formula, symmetry, case, functional, remark, result
Pd3Te8, R-3, -, rev-vdW-DF2, -, DOS within ~0.4 eV of E_F 0.527 states/eV per atom
LaFeSi3, I4mm, -, GGA-PBEsol, -, DOS within ~0.4 eV of E_F 0.460 states/eV per atom
ZrPt6Zn5, Cmmm, -, r²SCAN+SOC, -, DOS within ~0.4 eV of E_F 0.245 states/eV per atom
Nb2WS5Se, Cm, -, HSE06+D3(BJ), -, DOS within ~0.4 eV of E_F 0.469 states/eV per atom
Mg6VFeO8, P4/mmm, -, v2-sregTM, -, DOS within ~0.4 eV of E_F 0.270 states/eV per atom; spin polarization P close to the Fermi level -13.17 %; maximum spin magnetic moment on a single atom 3.442 μB
HfTe3, P21/m, -, rev-vdW-DF2, -, DOS within ~0.4 eV of E_F 0.349 states/eV per atom
Ti3MoZn2, Cmmm, -, N12, -, DOS within ~0.4 eV of E_F 0.879 states/eV per atom
ScPt2Zn, I-4m2, "neutral platinum-on-scandium antisite (PtSc), 36-atom cell", GGA-PBEsol, -, DOS within ~0.4 eV of E_F 0.410 states/eV per atom
antiperovskite La3InN, Pm-3m, -, LDA, -, DOS within ~0.4 eV of E_F 0.602 states/eV per atom
Mn2CoSi, Pmmm, "nickel dopant on a silicon site (NiSi), 1 in 8", r²SCAN, doubtful, DOS within ~0.4 eV of E_F 0.516 states/eV per atom; spin polarization P close to the Fermi level 54.21 %; net magnetic moment of the simulation cell (spin only) 19.52 μB; maximum spin magnetic moment on a single atom 3.419 μB
Hf2Pd3Ag, P4mm, -, r²SCAN+SOC, -, DOS within ~0.4 eV of E_F 0.371 states/eV per atom
GaGe2Sb, I-42d, -, optB88-vdW, -, DOS within ~0.4 eV of E_F 0.071 states/eV per atom